Simulation summary

Compound & Space group & System & Method & Remark & Result \\
\hline
Fe (iron) & - & (0001)-oriented slab, about 8 Å thick, with Ag for the outermost Fe & AM05 & - & DOS within ~0.2 eV of E$_{F}$ 0.941 states/eV per atom; spin polarisation near the Fermi level 26.48 %; maximum local spin moment 0.438 μ_B \\
Lu2Cu2In & P4/mbm & (100) surface, 3.6 Å film & BEEF-vdW & - & DOS within ~0.2 eV of E$_{F}$ 0.908 states/eV per atom \\
(001) FeB-type zirconium monogermanide surface & - & 13.4 Å film & HSEsol & - & DOS within ~0.2 eV of E$_{F}$ 0.405 states/eV per atom \\
Ti3Co5Al2 & P4/mmm & - & DFT-PBEsol & - & DOS within ~0.2 eV of E$_{F}$ 0.708 states/eV per atom; spin polarisation near the Fermi level 16.60 %; maximum local spin moment 0.932 μ_B \\
(10$\bar{1}$0) ScNiSn surface & P$\bar{6}$2m & 12.3 Å film & DFT-r2SCAN & - & DOS within ~0.2 eV of E$_{F}$ 0.589 states/eV per atom \\
(110) VMo$_{3}$ surface & Fm$\bar{3}$m & 8.7 Å film & r2SCAN+SOC & doubtful & DOS within ~0.2 eV of E$_{F}$ 0.728 states/eV per atom \\
(110) BaIr$_{8}$P$_{4}$ surface & I4/m & 7.3 Å film & HSEsol & - & DOS within ~0.2 eV of E$_{F}$ 0.268 states/eV per atom \\
TiF (titanium monofluoride) & R$\bar{3}$m & ultrathin sheet, 2 layers & rVV10 & - & DOS within ~0.2 eV of E$_{F}$ 0.365 states/eV per atom \\